DFT results

The band of the Si-H stretch of SiH2 bonded to two Si (4 modes per cell) at the reacting site before the step H* + H* → H2(g) (with one atom from each of two neighbouring top atoms that aren't dimerised (SiH-H and SiH-H); each site atom also has an outer H) on H:Si(001)-2×1 (2.4 nm² cell) was studied in rev-vdW-DF2 (remark: not checked against measurements), where its out-of-plane IR intensity per cell equals 24 km/mol. The band of the O-H stretch of weakly hydrogen-bonded OH bonded to Si (2 modes per cell) at the reacting site before the step O-H* + HfCl4 → O-HfCl3* + HCl on SiO₂(101) (α-cristobalite, 4.9 single silanols/nm²) (1.6 nm² cell) was studied in PBEsol (remark: not checked against measurements), where its out-of-plane IR intensity per cell equals 29 km/mol.